DFT results

ordered ScSb₀.₅As₀.₅ in R3̄m, #166 | MACE-MPA-0 (machine-learned potential) | volume 23.0 Å³/atom
AlC₂OTi₄ in P6̄m2, #187 | MACE-MPA-0 (machine-learned potential) | elastic constant C44 68.62 GPa | Poisson's ratio (Hill average) 0.252 | longitudinal speed of sound in a polycrystal 7.698 km/s | transverse speed of sound in a polycrystal 4.430 km/s | elastic Debye temperature 641.0 K
MgZnO2 in Pmmn | PBEsol | formation energy -2.11 eV/atom
O₈Pd₃ in R3̄, #148, on the lattice of Ni3O8 | r²SCAN | mean distance to the nearest neighbour 1.637 Å | mean distance from the Pd site to its 6 nearest neighbours 1.993 Å